DFT results

Q: What does r2SCAN+rVV10 give for a (112̄0) slab of Ge3 Se1 Sn2 Te4 (R3m) (6.5-Å-thick slab) (remark: doubtful: the cell's symmetry or starting geometry may have kept it from a lower structure)?
A: The computed Eg (direct) is 0.840 eV.